formula  space group  case  method  remark  result
bare W(110)  -  (cyclopentadienyl)tris(dimethylamido)hafnium adsorbed on a full inhibitor layer of butyl(dimethylamino)dimethylsilane (bound by SiMe2(nBu)(NMe2) → SiC8H20N* + ½ H2; 2.0 per nm²), less one molecule per cell,, 1.48 nm² cell  r²SCAN+rVV10  it binds more strongly between the inhibitors  shortest distance from the molecule's H to the surface's W 3.07 Å; height of the precursor's Hf above the undisturbed layer's top heavy atom 1.4 Å; net Bader charge of the adsorbed molecule -0.03 e
CH3NCO(ads) on Ru(10-11)  -  -  RPBE//rev-vdW-DF2  the same calculation in rev-vdW-DF2 missed its lab check  adsorption energy (negative if bound) -1.04 eV; formation energy (against CH4(g), NH3(g), H2O(g) and H2(g)) 2.86 eV
asymmetric (-2 0 1)/(-9 1 2) interface between θ-CuAl2 grains misoriented by 45°  -  -  r2SCAN meta-GGA  -  excess volume per area -0.01 Å; shortest Al-Al distance 2.60 Å; shortest Al-Cu distance 2.39 Å; shortest Cu-Cu distance 2.39 Å
amorphous phase of In-Ga-Zn-O with 1:1:2 cation stoichiometry  -  Ga atom (bonded to 6 O; 3.67 Å from the defect) at an O vacancy holding one H (charge -1; as H on metal; the missing O was bonded to 1 In, 1 Ga and 2 Zn; nearest metals Zn at 1.9 Å, Zn at 1.9 Å, In at 2.5 Å, Ga at 2.9 Å and In at 3.4 Å)  r2SCAN meta-GGA  such values missed their lab check; a learned potential made the glass; it may ionize in a larger cell; metals trap two of the electrons, and in HSE06 such forms are almost never as stable as charge +1; includes a lasting rearrangement of the glass  quadrupole coupling C_Q of ⁷¹Ga 18.1 MHz; field-gradient asymmetry η 0.10
amorphous SiO2 with 4.1 OH per nm²  -  trimethylindium adsorbed, 1.45 nm² cell, gas at 10 Pa  transition-state theory on optB88-vdW//r²SCAN+rVV10  not checked against measurements; one patch of a glass that a learned potential made; the slab has a lower form  log10 of the equilibrium fractional coverage by the intact molecule, ignoring reactions (250 °C) -6.9
bare, unpassivated (001) surface of the C54 polymorph of TiSi2  -  C atom (bonded to 3 H and N; one of 8 alike) of intact adsorbed Hf(NMe2)4, adsorbate coverage of 0.64 per nm²  r²SCAN ΔSCF on r²SCAN+rVV10 geometries  not checked against measurements; the thin slab distorts; the surface is metastable, as it has a lower form  core-level C 1s binding-energy shift (relative to C bonded to 3 H and N in gaseous Hf(NMe2)4, after adding the adsorbate-free surface's work function) -1.51 eV; initial-state part of the C 1s shift (relative to C bonded to 3 H and N in gaseous Hf(NMe2)4, after adding the adsorbate-free surface's work function) 0.59 eV; final-state (screening) part of the C 1s shift (relative to C bonded to 3 H and N in gaseous Hf(NMe2)4, after adding the adsorbate-free surface's work function) -2.10 eV
an isolated pair of neutral He and Sr atoms  -  lowest electronic state found, head-on collision, by centre-of-mass energy  scalar-relativistic PBE0  not checked against measurements  distance of closest approach (at 1000 eV) 0.249 Å; distance of closest approach (at 3000 eV) 0.1413 Å
COH* → OH* + C* on Mo(110)  -  -  harmonic transition-state theory on r²SCAN+rVV10//rev-vdW-DF2  the same calculation in rev-vdW-DF2 missed its lab check on barriers  log10 of the forward rate constant in s⁻¹ (200 °C) 4.7; log10 of the forward rate constant in s⁻¹ (300 °C) 6.0; log10 of the forward rate constant in s⁻¹ (400 °C) 7.0; log10 of the backward rate constant in s⁻¹ (300 °C, per site at unit coverages) -7.7
gaseous MoCl3(OEt)⁻  -  quartet, anion of: trichloro(ethoxo)molybdenum  PBE0-D3(BJ)//ωB97X-D3(BJ)  the doublet is spin-contaminated, so the true gap may differ much  electronic energy of the doublet relative to the quartet 0.53 eV
pristine Cu(111)  -  reaction ethanedithiol → HS* + C2H4* + HS* (in which further bonds part too; ethanedithiol = 1,2-ethanedithiol), at a gas pressure of 10 Pa, in a 0.88 nm² simulation cell  transition-state theory on rev-vdW-DF2//r²SCAN+rVV10  this method missed its lab check on sticking probabilities; with estimated vibrations  log10 of the rate constant of the reaction from the adsorbed state in s⁻¹ (250 °C) 8.2
CuAu-I ordered In0.5Ga0.5As  -  interstitial nickel atom, ordered phase of the alloy, lowest-energy point on the hopping path  HSE06 hybrid DFT  a rival form or path lies close; not checked against measurements  lowest principal value of the elastic dipole (positive if it expands the crystal) (charge 0) 0.0 eV; middle principal value of the elastic dipole (positive if it expands the crystal) (charge 0) 2.7 eV; highest principal value of the elastic dipole (positive if it expands the crystal) (charge 0) 4.9 eV
amorphous phase of In-Ga-Zn-O with 3:1:1 cation stoichiometry  -  O atom (bonded to 2 In and 1 Ga; 3.00 Å from the defect) at an O vacancy (charge +2; the missing O was bonded to 3 In; nearest metals In at 2.6 Å, In at 2.6 Å, In at 2.7 Å, In at 3.1 Å and In at 3.5 Å)  r2SCAN meta-GGA  such values missed their lab check; a learned potential made the glass  quadrupole coupling C_Q of ¹⁷O 4.72 MHz; field-gradient asymmetry η 0.40
pristine Co(0001)  -  reaction Hf(NMe2)4 → C8H23HfN4* + H* (by C-H scission; Hf(NMe2)4 = tetrakis(dimethylamido)hafnium) at a full inhibitor layer of aniline (bound by aniline → C6H6N* + ½ H2; 2.0 per nm²), less one molecule per cell,, at a gas pressure of 10 Pa, in a 1.47 nm² simulation cell  transition-state theory on optB88-vdW//r²SCAN+rVV10  not checked against measurements; assumes that the H is carried off; no path to this product was searched; with estimated vibrations  log10 of the net rate per site in s⁻¹, ignoring competing reactions (150 °C) 1.7; log10 of the net rate per site in s⁻¹, ignoring competing reactions (250 °C) 0.4; log10 of the net rate per site in s⁻¹, ignoring competing reactions (350 °C) -0.5
P + Rh system (two neutral atoms in free space)  -  lowest-energy electronic solution found, classical scattering integral over the repulsive part of the pair potential, energy as ECM  scalar-relativistic MP2  not checked against measurements; far from CCSD(T), as second order isn't enough  momentum-transfer cross section (at 100 eV) 3.58 Å²; momentum-transfer cross section (at 300 eV) 2.29 Å²; momentum-transfer cross section (at 1000 eV) 1.18 Å²; momentum-transfer cross section (at 3000 eV) 0.568 Å²
Ba2TiO4 in the Ruddlesden-Popper structure  -  (001)-oriented film under -2% biaxial strain, space group I4/mmm, axes of the ideal Ruddlesden-Popper cell with a ≤ b  r²SCAN+rVV10  not checked against measurements  lattice constant a 3.920 Å; lattice constant b 3.920 Å; lattice constant c 13.481 Å; volume per formula unit 103.59 Å³; mean bond angle at the anions that join octahedra 180.0 degrees
fourth transition state in the aqueous cleavage of the Si-O bond of SiF3-OSiF3 (a cluster model of SiO2) by HF2⁻  -  3 further explicit waters, etchant at 1 mol/L, associative path; at this point: Si-F forms and H transfer  ωB97M-V/SMD//B3LYP-D4  -  Si-O Wiberg bond order (bond to the leaving group) 0.60; intrinsic atomic orbital charge on the central Si 2.05 e; intrinsic atomic orbital charge on the leaving O -1.02 e; Si-F Wiberg bond order (forming bond) 0.07
AlF3 + Al(CH3)2Cl → AlClF2 + Al(CH3)2F (gas-phase ligand exchange)  -  -  collision-limit rate theory on CCSD(T)//ωB97X-D3(BJ)  not checked against measurements; no saddle was found, and the real rate may be far lower; the pair may be trapped as a complex  log10 of an upper bound on the rate constant in cm³ molecule⁻¹ s⁻¹ (100 °C, high-pressure limit) -9.6; log10 of an upper bound on the rate constant in cm³ molecule⁻¹ s⁻¹ (200 °C, high-pressure limit) -9.5; log10 of an upper bound on the rate constant in cm³ molecule⁻¹ s⁻¹ (300 °C, high-pressure limit) -9.5; log10 of an upper bound on the rate constant in cm³ molecule⁻¹ s⁻¹ (400 °C, high-pressure limit) -9.5
a-InGaZnO4 (low density, 5.24 g/cc)  -  O atom (bonded to 1 In, 1 Ga and 1 Zn at 1.84 to 2.02 Å), defect-free, melt-quenched sample 8  r2SCAN meta-GGA  such values missed their lab check; a learned potential made the glass  quadrupole coupling C_Q of ¹⁷O 5.25 MHz; field-gradient asymmetry η 0.14
dissociation of adsorbed AlClI into adsorbed AlCl and I on the Al/Rh-terminated RhAl(110) surface  -  -  rev-vdW-DF2  DFT didn't follow the whole path  Al-I distance in the transition state (breaking bond) 2.73 Å; magnitude of the transition state's imaginary frequency (rigid slab) 24 cm-1; net Bader charge on the adsorbate in the transition state 0.58 e; zero-point correction to the forward barrier 0.00 eV
aqueous [Ru(C2H7NO)2(H2O)2]³⁺  -  octahedral, doublet, ligand bound by 2 alcohol OH and 2 amine N, protonated at coordinated alcohol O ×2; ligand, in any protonation state: ethanolamine  ωB97M-V/SMD//B3LYP-D4 with no outer waters  -  intrinsic atomic orbital charge on Ru 1.31 e; mean intrinsic atomic orbital charge per ethanolamine ligand 0.61 e; mean intrinsic atomic orbital charge per water ligand 0.24 e; intrinsic atomic orbital charge on the most positive H 0.459 e; spin population on Ru 0.95
amorphous phase of In-Ga-Zn-O with 3:1:2 cation stoichiometry  -  O atom (bonded to 3 Ga; 2.87 Å from the defect) at an O vacancy holding two H (charge 0; as two H on metals; the missing O was bonded to 2 In and 1 Ga; nearest metals Ga at 1.8 Å, In at 2.1 Å, In at 2.4 Å, Ga at 3.4 Å and Zn at 3.5 Å)  LAK on r²SCAN geometries  such values missed their lab check; a learned potential made the glass  quadrupole coupling C_Q of ¹⁷O 5.70 MHz
H + Zn system (two neutral atoms in free space)  -  head-on approach along the lowest potential curve found, at the stated c.m. energy  scalar-relativistic CCSD(T)  not checked against measurements  distance of closest approach (at 1 eV) 1.157 Å; distance of closest approach (at 3 eV) 1.041 Å; distance of closest approach (at 10 eV) 0.847 Å; distance of closest approach (at 30 eV) 0.636 Å; distance of closest approach (at 100 eV) 0.4278 Å; distance of closest approach (at 300 eV) 0.284 Å
a-InGaO (In:Ga = 1:2)  -  In atom (with a share of the trapped electrons; neighbours O at 2.11, 2.14, 2.14 and 2.60 Å; nearest metal In at 2.75 Å; 3.91 Å from the defect) at an O vacancy holding one H (charge -1; as H on metal; the missing O was bonded to 4 Ga; nearest metals Ga at 1.7 Å, Ga at 2.0 Å, Ga at 2.2 Å, Ga at 2.2 Å and Ga at 3.3 Å)  r2SCAN meta-GGA  not checked against measurements; a learned potential made the glass; it may ionize in a larger cell; metals trap two of the electrons, and in HSE06 such forms are almost never as stable as charge +1; without the cell's charged background, about 0.2 eV higher per unit of positive charge; with the core hole its sign may differ  initial-state In 1s binding-energy shift (relative to its element's mean in the defect-free film) -0.38 eV; initial-state In 1s binding-energy shift (relative to the same atom without the defect) -0.34 eV
polar Pca2₁ phase of Hf0.5Zr0.5O2 with 6.25 cat.% La and compensating vacancies on 1.56% of O sites  -  (111)-oriented film at -3% biaxial strain, single Hf15Zr15La2O63 special quasirandom structure  r²SCAN+rVV10  -  mean Born effective charge of La 4.33 e; mean Born effective charge of Hf 5.23 e; mean Born effective charge of Zr 5.29 e; mean Born effective charge of O -2.64 e
CH2CH2CHCHCH ring adsorbed on Rh(111)  -  -  r²SCAN+rVV10//rev-vdW-DF2  the same calculation in rev-vdW-DF2 missed its lab check; the slab's lower magnetic state isn't used  formation energy (against CH4(g) and H2(g)) 3.92 eV
ZrSn2  Fddd, no. 70  crystal structure from r²SCAN, cell edges a, b, c in order of increasing length  LAK  -  ballistic conductance per area (across the (111) plane) 0.422 ×10¹⁵ S/m²
GaN  -  strontium atom occupying a gallium lattice site, N↑ − N↓ equivalent to 1 μB at q = 0 and 0 μB at q = -1  DD-r²SCAN  such values missed their lab check  vertical emission energy if radiative (electron capture at charge 0) 1.95 eV; vertical photoionization energy (electron release from charge -1) 3.26 eV; vertical emission energy if radiative (hole capture at charge -1) 0.43 eV; vertical photoionization energy (hole release from charge 0) 1.74 eV
gas-phase reaction Sn(iPr)(NMe2)3 → SnH(iPr)(NMe2)2 + MeN=CH2  -  -  PBE0-D3(BJ)  not checked against measurements  reaction enthalpy at 298 K 108.9 kJ/mol; reaction entropy at 298 K and 1 bar 181 J/(mol K)
solution-phase oxidation by HO2⁻ of the Si–Ge linkage in Si(GeH3)(OH)2–GeH3 (a cluster mimicking SiGe, with water as solvent)  -  1 M etchant, +3 explicit H2O, multi-step oxidation  PBE0-D3(BJ)/SMD//B3LYP-D4  this method missed its lab check; ωB97M-V's barriers for Ge and SiGe are far above those from measured etch rates  Gibbs energy barrier at 25 °C (largest rise from the reactants or any minimum reached first) 44.4 kJ/mol; log10 of the Eyring rate per bond in s⁻¹ (25 °C, 1 mol/L of etchant) 5.0
bare Al2O3(0001) (α phase)  -  reaction AlCl3 → AlCl2* + Cl* (dissociative adsorption), slab model with a 1.37 nm² lateral cell  r²SCAN+rVV10  not checked against measurements  adsorption energy before reaction (negative if bound) -5.70 eV
isolated slab with 5 metal-atom layers built from bulk ferroelectric Pca21 Hf0.5Zr0.5O2 in the (111) orientation  -  polar c axis, layer-by-layer Hf/Zr ordering, 3 adsorbed NH3 per face per 45 Å² surface unit cell  one-shot HSE06 on r²SCAN+rVV10 orbitals and geometries  not checked against measurements; the lowest empty level may be a vacuum state; sensitive to the arrangement of H; the k-mesh can miss a band edge  electron affinity (polarization's positive face) 0.66 eV; electron affinity (polarization's negative face) 2.00 eV; theoretical band gap (counting any surface states) 3.15 eV
BaRh2Ge2  I4/mmm, no. 139  r2SCAN-relaxed structure  r²SCAN + spin-orbit coupling + Boltzmann transport with a constant mean free path  the same calculation in r2SCAN missed its lab check; the mean Hall coefficient's sign depends on the scattering that is assumed  ordinary weak-field Hall coefficient at 295 K (negative if electron-like) (field along a) 7.65 ×10⁻¹⁰ m³/C; ordinary weak-field Hall coefficient at 295 K (negative if electron-like) (field along c) -18.6 ×10⁻¹⁰ m³/C; ordinary weak-field Hall coefficient at 295 K (negative if electron-like) (averaged over directions) -1.09 ×10⁻¹⁰ m³/C